DFT results

ScNi4Cu in F-43m; TM; density of states within about 0.4 eV of the Fermi level 0.958 states/eV per atom
MgRh2BiO6 in R3, neutral vacancy on the O sublattice (V_O) (3-fold site), 40-site supercell, all Δμ = 0 relative to the elemental phases; r2SCAN; defect formation energy 3.3 eV